Ca2Sb [I4/mmm, tetragonal] / r²SCAN with spin–orbit coupling / hole-band spin splitting 0.00 meV / k-linear spin-splitting coefficient of the valence band 0.00 eV Å / conduction-band spin splitting 0.00 meV / conduction band spin splitting parameter αc 0.00 eV Å
CaBi6V4O20 [P-1, triclinic] / r²SCAN with spin–orbit coupling / hole-band spin splitting 0.00 meV / k-linear spin-splitting coefficient of the valence band 0.00 eV Å / conduction-band spin splitting 0.00 meV / conduction band spin splitting parameter αc 0.00 eV Å
LiBaCl3 [Pm-3m, cubic] / r²SCAN with spin–orbit coupling / hole-band spin splitting 0.00 meV / k-linear spin-splitting coefficient of the valence band 0.00 eV Å / conduction-band spin splitting 0.00 meV / conduction band spin splitting parameter αc 0.00 eV Å
magnesium monosulfide [R3m, rhombohedral] / r²SCAN with spin–orbit coupling / hole-band spin splitting 0.00 meV / conduction-band spin splitting 0.00 meV
NbOF3 [P-421m] / r²SCAN with spin–orbit coupling / hole-band spin splitting 0.00 meV / conduction-band spin splitting 0.00 meV
Sr3(BH4)3(BO3) [Cmc2_1, orthorhombic] / r²SCAN with spin–orbit coupling / hole-band spin splitting 0.00 meV / conduction-band spin splitting 0.00 meV
K2RhBr5 [Cmcm] / r²SCAN with spin–orbit coupling / hole-band spin splitting 0.00 meV / k-linear spin-splitting coefficient of the valence band 0.00 eV Å / conduction-band spin splitting 0.00 meV / conduction band spin splitting parameter αc 0.00 eV Å
Ag2ScCl5 [Cmcm, orthorhombic] / r²SCAN with spin–orbit coupling / hole-band spin splitting 0.00 meV / k-linear spin-splitting coefficient of the valence band 0.00 eV Å / conduction-band spin splitting 0.00 meV / conduction band spin splitting parameter αc 0.00 eV Å
KYSeS [R3m] / r²SCAN with spin–orbit coupling / hole-band spin splitting 0.00 meV / conduction-band spin splitting 0.00 meV
BaCaTe2 [Pmmn, orthorhombic] / r²SCAN with spin–orbit coupling / hole-band spin splitting 0.00 meV / k-linear spin-splitting coefficient of the valence band 0.00 eV Å / conduction-band spin splitting 0.00 meV / conduction band spin splitting parameter αc 0.00 eV Å
C6H9N7O3 [P-1, triclinic] / r²SCAN with spin–orbit coupling / hole-band spin splitting 0.00 meV / k-linear spin-splitting coefficient of the valence band 0.00 eV Å / conduction-band spin splitting 0.00 meV / conduction band spin splitting parameter αc 0.00 eV Å
LaCuBr4 [C2/c, monoclinic] / r²SCAN with spin–orbit coupling / hole-band spin splitting 0.00 meV / k-linear spin-splitting coefficient of the valence band 0.00 eV Å / conduction-band spin splitting 0.00 meV / conduction band spin splitting parameter αc 0.00 eV Å
Ag2GeF6 [P21/c] / r²SCAN with spin–orbit coupling / hole-band spin splitting 0.00 meV / k-linear spin-splitting coefficient of the valence band 0.00 eV Å / conduction-band spin splitting 0.00 meV / conduction band spin splitting parameter αc 0.00 eV Å
Ag2BeSnS4 [I-4, tetragonal] / r²SCAN with spin–orbit coupling / hole-band spin splitting 7 meV / k-linear spin-splitting coefficient of the valence band 0.10 eV Å / conduction-band spin splitting 0.00 meV
OsCd2H6 [Fm-3m] / r²SCAN with spin–orbit coupling / hole-band spin splitting 0.00 meV / k-linear spin-splitting coefficient of the valence band 0.00 eV Å / conduction-band spin splitting 0.00 meV / conduction band spin splitting parameter αc 0.00 eV Å
Na2Ag2ThSe4 [C2/m, monoclinic] / r²SCAN with spin–orbit coupling / hole-band spin splitting 0.00 meV / k-linear spin-splitting coefficient of the valence band 0.00 eV Å / conduction-band spin splitting 0.00 meV / conduction band spin splitting parameter αc 0.00 eV Å
TlInThCl6 [P-31c, trigonal] / r²SCAN with spin–orbit coupling / hole-band spin splitting 0.00 meV / k-linear spin-splitting coefficient of the valence band 0.00 eV Å / conduction-band spin splitting 0.00 meV / conduction band spin splitting parameter αc 0.00 eV Å
Na2Ta2SeS3 [P3m1, trigonal] / r²SCAN with spin–orbit coupling / hole-band spin splitting 0.00 meV / conduction-band spin splitting 27 meV
C48H20Cl4 [P-1, triclinic] / r²SCAN with spin–orbit coupling / hole-band spin splitting 0.00 meV / k-linear spin-splitting coefficient of the valence band 0.00 eV Å / conduction-band spin splitting 0.00 meV / conduction band spin splitting parameter αc 0.00 eV Å
kieserite-type MgSeO4·H2O / r²SCAN with spin–orbit coupling / hole-band spin splitting 0.00 meV / k-linear spin-splitting coefficient of the valence band 0.00 eV Å / conduction-band spin splitting 0.00 meV / conduction band spin splitting parameter αc 0.00 eV Å
Li3CoH6 [C2/m, monoclinic] / r²SCAN with spin–orbit coupling / hole-band spin splitting 0.00 meV / k-linear spin-splitting coefficient of the valence band 0.00 eV Å / conduction-band spin splitting 0.00 meV / conduction band spin splitting parameter αc 0.00 eV Å
TaSbF10 [P-1, triclinic] / r²SCAN with spin–orbit coupling / hole-band spin splitting 0.00 meV / k-linear spin-splitting coefficient of the valence band 0.00 eV Å / conduction-band spin splitting 0.00 meV / conduction band spin splitting parameter αc 0.00 eV Å
C22H14Cl2F4N6O2Zn [C2, monoclinic] / r²SCAN with spin–orbit coupling / hole-band spin splitting 1 meV / conduction-band spin splitting 0.00 meV
Ag5BiF8 [I-4m2, tetragonal] / r²SCAN with spin–orbit coupling / hole-band spin splitting 25 meV / k-linear spin-splitting coefficient of the valence band 0.09 eV Å / conduction-band spin splitting 0.00 meV
C12H21N2NaS [P-1, triclinic] / r²SCAN with spin–orbit coupling / hole-band spin splitting 0.00 meV / k-linear spin-splitting coefficient of the valence band 0.00 eV Å / conduction-band spin splitting 0.00 meV / conduction band spin splitting parameter αc 0.00 eV Å
Ba2Ag2ThSe5 [C2/m, monoclinic] / r²SCAN with spin–orbit coupling / hole-band spin splitting 0.00 meV / k-linear spin-splitting coefficient of the valence band 0.00 eV Å / conduction-band spin splitting 0.00 meV / conduction band spin splitting parameter αc 0.00 eV Å
Ag2Mo2O7 [C2/m] / r²SCAN with spin–orbit coupling / hole-band spin splitting 0.00 meV / k-linear spin-splitting coefficient of the valence band 0.00 eV Å / conduction-band spin splitting 0.00 meV / conduction band spin splitting parameter αc 0.00 eV Å
CdInBr2F [P21/m] / r²SCAN with spin–orbit coupling / hole-band spin splitting 0.00 meV / k-linear spin-splitting coefficient of the valence band 0.00 eV Å / conduction-band spin splitting 0.00 meV / conduction band spin splitting parameter αc 0.00 eV Å
CaSnS2 [P2_1/c, monoclinic] / r²SCAN with spin–orbit coupling / hole-band spin splitting 0.00 meV / k-linear spin-splitting coefficient of the valence band 0.00 eV Å / conduction-band spin splitting 0.00 meV / conduction band spin splitting parameter αc 0.00 eV Å
MgZrRhAl [F-43m, cubic] / r²SCAN with spin–orbit coupling / hole-band spin splitting 0.00 meV / k-linear spin-splitting coefficient of the valence band 0.12 eV Å / conduction-band spin splitting 0.00 meV
SrAgScTe3 [P2_1/m, monoclinic] / r²SCAN with spin–orbit coupling / hole-band spin splitting 0.00 meV / k-linear spin-splitting coefficient of the valence band 0.00 eV Å / conduction-band spin splitting 0.00 meV / conduction band spin splitting parameter αc 0.00 eV Å
Nb3SeI6Br [P3m1, trigonal] / r²SCAN with spin–orbit coupling / hole-band spin splitting 26 meV / k-linear spin-splitting coefficient of the valence band 0.18 eV Å / conduction-band spin splitting 0.00 meV / conduction band spin splitting parameter αc 0.06 eV Å